DFT results

## MgSr (Cmmm)
LDA results
remark: doubtful: the cell and its end members may not have kept one structure
energy of mixing from Sr and Mg in the P63/mmc structure: -113.7 meV/atom